Calculated properties

According to optB88-vdW//r²SCAN+rVV10, dimethylbis(methylcyclopentadienyl)hafnium adsorbed on amorphous TiO2 film surface with an areal OH density of 4.1/nm² (1.46 nm² supercell) (remark: not checked against measurements; one patch of a glass that a learned potential made) has a molecular ΔE_ads (negative for binding) of -1.44 eV.
At the B2GP-PLYP-D3(BJ)//ωB97X-D3(BJ) level, gaseous Mo(C2H4)(CO)3⁺ (doublet, cation of: tricarbonyl(ethylene)molybdenum) shows a quartet-state electronic energy with respect to the doublet state of 0.44 eV.
According to PBEsol, Y-doped anatase TiO2 with 2 Y substituting for Ti and 1 oxygen vacancy per 8 formula units (energetically preferred among sampled configurations, mechanically free, P1 structure, axes a ≤ b of the anatase parent cell) (remark: the same calculation in r2SCAN+rVV10 missed its lab check; the anatase cell is probably only metastable; the anatase cell is partly reconstructed) has a soft TO mode frequency for E ∥ a of 410 cm⁻¹, a b-axis soft-mode frequency of 128 cm⁻¹, a frequency of the soft mode polarized along c of 268 cm⁻¹, a soft-mode fraction of the ionic dielectric tensor component ε_ion,aa of 0.12, a relative contribution of the soft mode to the lattice dielectric constant along b of 0.17 and a soft-mode fraction of the ionic dielectric constant along c of 0.12.
At the RPBE//r²SCAN+rVV10 level, the etch step (*N)3Si(NH2) + HF(g) + H2O(g) → (*N)2SiF(NH2) + *NH + H2O(g) (HF breaking the Si-N back bond, with H2O as the proton's relay) on a-Si3N4 with 4.3 NH2/nm² and 4.3 NH/nm² (reacting Si initially has N nearest neighbors at 1.73, 1.73, 1.79 and 1.79 Å and loses its bond to the one at 1.79 Å, 1.16 nm² cell) (remark: r2SCAN+rVV10 missed its lab check on barriers; a higher saddle may lie on the way; a lower path may exist; its edge-sharing tetrahedra may be unusually reactive; one patch of a glass that a learned potential made; one site of one small amorphous model; the surface is metastable, as it has a lower form) shows an E(TS) − E(adsorbed reactants) of 1.38 eV, a ΔE‡ measured from the separated reactants of 0.36 eV and a reverse barrier from the adsorbed products of 0.36 eV.
According to a collision-limit estimate on CCSD(T)//PBE0-D3(BJ), the gas-phase reaction AsMe2Cl → AsMe2 + Cl (remark: not checked against measurements) has a maximum possible log10 k∞ at 200 °C, k∞ in s⁻¹ of -19.5, a maximum possible log10 k∞ at 300 °C, k∞ in s⁻¹ of -13.3 and a maximum possible log10 k∞ at 400 °C, k∞ in s⁻¹ of -8.8.
According to TASK on r²SCAN geometries, ZnO (space group P6_3mc) doped with 8.8×10²⁰ cm⁻³ of Ti replacing 2.08% of the Zn atoms (periodically repeated neutral dopants, lattice constants fixed at the undoped r2SCAN values, no SOC) (remark: not checked against measurements) has a mean energy of the lowest majority-spin Ti d level in the conduction band (above the valence band edge) of 3.42 eV, a bottom of the lowest majority-spin Ti d level in the conduction band (above the valence band edge) of 3.39 eV, a top of the lowest majority-spin Ti d level in the conduction band (above the valence band edge) of 3.43 eV, an occupation of the lowest conduction-band Ti d level in the majority spin channel of 12 % and a share on Ti of the lowest majority-spin Ti d level in the conduction band of 84 %.
According to HSE06-D3(BJ)//r²SCAN+rVV10, the reaction O-H* + Al(iBu)3 → O-Al(iBu)2* + isobutane (Al(iBu)3 = triisobutylaluminium) on methylated amorphous SiO2 with 2.8 Si-CH3/nm² and 1.4 OH/nm² (model of SiOCH) (1.45 nm² supercell) (remark: r2SCAN+rVV10 missed its lab check on barriers; crowded by its periodic images; one patch of a glass that a learned potential made; the slab may have a lower form) has an ETS − EIS, with the adsorbed state as initial state (IS) of 0.29 eV.
At the ωB97M-V//ωB97X-D3(BJ) level, gas-phase elimination of an atomic fluorine anion from C2F5⁻ to leave CF3CF (parent molecule: pentafluoroethyl radical) (remark: not checked against measurements) shows a ΔE of dissociation at 0 K of 3.32 eV.
According to r2SCAN, a Ga atom (bonded to 4 O at 1.80 to 1.92 Å) in amorphous InGaZnO4 (undefected host, quenched structure no. 3) (remark: such values missed their lab check; a learned potential made the glass) has a NQCC C_Q for Ga-71 of -30.3 MHz and a quadrupolar asymmetry of 0.55.
At the r2SCAN level, the Cu adatom on Al-terminated C2/m CuAl(110) (ideal cut, lowest-energy termination, cell with β = 125°) (remark: not checked against measurements; its lowest form is Cu on Al's site plus Al adatom; this ideal face wouldn't be stable in equilibrium) shows an effective formation energy at 300 °C relative to the stoichiometric bulk crystal of 0.24 eV.
According to r2SCAN, Si-site-doped SiGe (F-43m) with 2.2×10²⁰ Al atoms per cm³ (0.926% of that sublattice) (ordered alloy, periodically repeated neutral dopants, lattice constants fixed at the undoped r2SCAN values) (remark: not checked against measurements) has an average relative lattice constant change expected on relaxing the supercell of 0.031 %, a dopant lattice expansion coefficient β = (Δa/a)/N of 1.44 Å3 and a calculated bandgap shift caused solely by the dopants' lattice strain of 0.001 eV.
At the optB88-vdW//r²SCAN+rVV10 level, the reaction C5H9O* → C4H9* + CO* at a full inhibitor layer of pivalic acid (bound by tBuCOOH → C5H9O* + O* + ½ H2; 2.6 per nm²) on bare Mo(110) (1.54 nm² cell) (remark: r2SCAN+rVV10 missed its lab check on layers' densities and losses; the products may lie far above their lowest places) shows a reaction energy ΔE, products in the adsorbed state of 1.71 eV.
According to r2SCAN, a vacancy of O in monoclinic ZrO2 (P21/c) (charge 0, on the O site with 4 Zr at 2.15 to 2.27 Å, atom: O with 4 Zr at 2.12 to 2.34 Å, 2.5 Å from the defect) (remark: the vacancy's electrons may be shared out unevenly) has a net Bader charge on O in the ground state of -1.38 e and a Bader charge difference Δq of O (defective minus pristine crystal) of -0.02 e.
According to r²SCAN on r²SCAN+rVV10 geometries, niobium-doped 2H-WS2 (P63/mmc) at a doping level of 5.7×10²⁰ atoms/cm³ (3.12% W-site substitution) (layered bulk, neutral dopants in a periodic supercell, undoped r2SCAN+rVV10 lattice parameters, without SOC) (remark: not checked against measurements) has an energy shift of the top of the valence band on doping, with the cores of the host atoms lined up of 0.061 eV, a VBM spectral weight of 97 %, a fraction of the valence band edge state on niobium of 3.0 %, a shift of the conduction band minimum on doping, referenced to the host atomic cores of 0.027 eV, a CBM spectral weight of 98 % and a percentage contribution of niobium to the conduction band minimum (CBM) of 0.7 %.
At the HSE06 level, oxygen vacancy in amorphous In–Ga–Zn–O (In:Ga:Zn = 3:1:1) (realization no. 3 of the 168-atom cell) (remark: a learned potential made the glass; not checked against measurements; the highest saddle's energy is only estimated) shows a long-range migration barrier from the lowest-energy site, charge state +2 of 1.50 eV.
At the HSE06 on r²SCAN+rVV10 geometries level, a free-standing (001) film of 8 cation layers cut from tetragonal (P42/nmc) Hf0.5Zr0.5O2 (indexed on a 3.6 × 3.6 × 5.2 Å cell, Hf and Zr in alternate planes, in-plane lattice relaxed, with areas as cut, bare) (remark: not checked against measurements; the film left that phase as it relaxed, and what it became depends on the search) shows a slab energy in excess of the bulk crystal divided by the total area of both surfaces of 0.808 J m-2, a relative energy with the bulk monoclinic (P21/c) phase set to zero of 285.9 meV per cation and an unsigned vacuum potential jump ΔV_vac between opposite faces of 0.01 eV.
According to LC-ωPBE-D3(BJ)/SMD//B3LYP-D4, the aqueous cleavage of the Si-O bond of Si(CH3)3-OSiH3 (a cluster model of a low-k organosilicate) by water (helped by NH4⁺) (3 additional explicit water molecules, 1 M etchant, direct pathway without adduct formation) (remark: this method missed its lab check) has a reactant-complex free energy at 25 °C, referenced to the free reactants of 27.9 kJ/mol, a Gibbs energy of the transition state relative to the separated reactants (Si-O forms, Si-O breaks and H transfer, 25 °C) of 122.2 kJ/mol and a Gibbs free energy of the product complex relative to the separated reactants at 25 °C of 39.0 kJ/mol.
According to DLPNO-CCSD(T)/CBS//B3LYP-D4 plus ωB97M-V/SMD solvation, the aqueous B(OH)2-OSi(OH)3 + H2O reaction (B-O cleavage, borosilicate glass cluster model) (associative route in pure H₂O, 3 explicit waters in addition to the reactants) (remark: this method missed its lab check) has a reactant-complex free energy at 25 °C, referenced to the free reactants of 9.2 kJ/mol, a ΔG‡(TS1) vs. separated reactants (B–O formation, 25 °C) of 44.6 kJ/mol, a ΔG for forming the first intermediate, an adduct, from the separate reactants at 25 °C of 37.6 kJ/mol, a G(TS2) − G(separated reactants) for H transfer at 25 °C of 55.5 kJ/mol, a free energy of intermediate 2 (an adduct) with respect to the isolated reactants at 25 °C of 54.1 kJ/mol and a Gibbs energy ΔG at 25 °C of transition state 3 (boron–oxygen bond cleavage accompanied by hydrogen transfer) referenced to infinitely separated reactants of 64.5 kJ/mol.
At the ωB97X-D3(BJ) level, gaseous Se(SiMe3)⁻ (singlet, anion of: (trimethylsilyl)selenium) shows a Se-Si internuclear distance of 2.187 angstrom.
At the r²SCAN+rVV10 level, a 5-atom Rh cluster on bare TiC(100) (remark: this method missed its lab check; reactions weren't searched for, so a lower one may exist) shows an energy difference E(surface bonds broken) − E(lowest intact form) of -0.09 eV.
According to HSE06, Na replacing C (Na_C) in β-SiC (remark: not converged with the cell's size; a less sure level; may be too deep; a charge may not be stable) has a (1+/0) donor level above the valence band of 1.80 eV and a (1+/0) donor level below the conduction band of 0.43 eV.
At the LDA level, substoichiometric polar Pca2_1 HfO2 with uncompensated oxygen vacancies occupying 1.56% of the O sublattice (monodomain (111) film under 0% biaxial epitaxial strain, Hf32O63 cell, long axis along 1, polarization (relative to fluorite) along 3) (remark: not checked against measurements) shows an elastic constant C44 of 96 GPa, an elastic constant C55 of 102 GPa and an elastic constant C66 of 145 GPa.
According to ωB97M-V/SMD//B3LYP-D4, the cleavage of the Si-N bond in Si(OH)3-NH2 (Si3N4 cluster model) by aqueous HF in the presence of acetic acid (3 more waters included explicitly, 1 mol dm⁻³ etchant with its components already associated, proceeds associatively) (remark: this method missed its lab check; ωB97M-V's Si-N barriers are far below those from measured etch rates) has a Gibbs energy of activation at 25 °C taken as the largest increase from the reactants or any preceding minimum of 13.6 kJ/mol and a common logarithm of the transition-state theory (TST) rate per bond per second with 1 molar pre-associated etchant at 25 °C of 10.4.
At the harmonic transition-state theory on r²SCAN+rVV10//rev-vdW-DF2 level, the reaction CH3NH2* → CH3* + NH2* on Si/Ti-terminated C54-TiSi2(131) (axes a < b < c) (remark: the same calculation in rev-vdW-DF2 missed its lab check on barriers) shows a log10 kf(200 °C) in s⁻¹ of -7.8, a log10 kf(300 °C) in s⁻¹ of -4.3, a log10 kf(400 °C) in s⁻¹ of -1.8, a log10 of the backward rate constant in site⁻¹ s⁻¹ at 300 °C and unit coverages of -8.4 and a log₁₀ of the surface reaction probability per collision from the gas phase at 300 °C of -5.9.
At the PBEsol on r²SCAN+rVV10 geometries level, a freestanding corundum-type Ga2O3 (α phase, R-3c) nanosheet with (0001) faces and a thickness of 10 cation layers (indices based on a 5.0 × 5.0 × 13.4 Å unit cell, bare surfaces) (remark: not checked against measurements) shows a surface energy (mean of both faces) of 1.11 J m-2, an energy relative to the bulk β (C2/m) phase of 174.0 meV per cation, an energy of the crystal that it was cut from relative to the bulk β (C2/m) phase of 24.7 meV per cation and an unsigned vacuum potential jump ΔV_vac between opposite faces of 0.00 eV.
At the r²SCAN ΔSCF on r²SCAN+rVV10 geometries level, an N atom (bonded to H and 2 C) of gaseous pyrrolidine (single molecule in vacuum) shows a N 1s core ionization energy (vacuum-level reference, calibrated using one measured peak) of 404.53 eV, a shift in N 1s core ionisation energy relative to nitrogen attached to 3 H in NH3 gas of -0.99 eV, an initial-state contribution to the N 1s core-level shift relative to N bonded to 3 H in gas-phase NH3 of 0.11 eV and a final-state contribution to the N 1s core-level shift relative to N bonded to 3 H in gas-phase NH3 of -1.10 eV.
According to HSE06 on r²SCAN+rVV10 geometries, antipolar orthorhombic HfO2 (Pbca) with 6.25% N substitution on the anion sublattice and 3.12% compensating vacancies on the O sublattice (relaxed lattice, Hf32O58N4 simulation cell) (remark: not checked against measurements) has a calculated bandgap energy (counting any defect levels) of 4.27 eV.
At the r²SCAN + a Boltzmann size-effect model level, orthorhombic ZrIr (Cmcm) ((010)-oriented single crystal, current in the (010) plane at 90° to [100], completely diffuse boundary scattering at the surfaces) (remark: not checked against measurements; its bulk resistivity comes from a calculation that missed its lab check) shows a resistivity of a 5 nm wide square wire at 295 K of 47.7 micro-ohm cm, a resistivity of a 10 nm wide square wire at 295 K of 31.4 micro-ohm cm and a resistivity of a 20 nm wide square wire at 295 K of 22.9 micro-ohm cm.
According to r²SCAN+rVV10//rev-vdW-DF2, the elementary step SiH2OH* + * → SiH2* + OH* on Si-terminated Mo3Si(110) (remark: the same calculation in rev-vdW-DF2 missed its lab check) has an Ea from the adsorbed reactant of 0.36 eV.
According to HSE06 (relaxed in HSE06) + transition-state theory with r²SCAN prefactors, interstitial H in amorphous In-Sn-Zn oxide (In:Sn:Zn = 3:1:2) (145-atom sample no. 1) (remark: a learned potential made the glass; the activation energy is too high, to judge by measurements) has an activation energy Ea for diffusion of the defect with charge +1 between 100 and 400 °C of 1.15 eV and a log10 of the diffusion pre-exponential factor D0 in cm²/s, charge state +1, 100 to 400 °C of -2.4.
According to r²SCAN+rVV10, W-substitutional Zn in freestanding ML 2H-WS2 (remark: a lower bound, as the guest's own compounds aren't counted; not checked against measurements) has an E_form (neutral, W-rich, hcp Zn reservoir) of 5.06 eV and an E_form (neutral, S-rich, hcp Zn reservoir) of 2.51 eV.
According to transition-state theory on optB88-vdW//r²SCAN+rVV10 (no better than guessing on published processes), the initial uptake of Mo(CO)6 with no inhibitor on H-terminated Si(100)-(2×1) (one H per dimer atom) vs. a-SiO2 (4.1 OH/nm²) (at 10 Pa precursor) (remark: r2SCAN+rVV10 missed its lab check on sticking probabilities; first steps on ideal surfaces, not a film's selectivity; one patch of a glass that a learned potential made; the slab has a lower form; this approach missed its lab check on selectivity) has a log10 uptake rate ratio (H-terminated Si/SiO2) at 150 °C of -7.0, a log10 uptake rate ratio (H-terminated Si/SiO2) at 250 °C of -5.4 and a log10 uptake rate ratio (H-terminated Si/SiO2) at 350 °C of -4.3.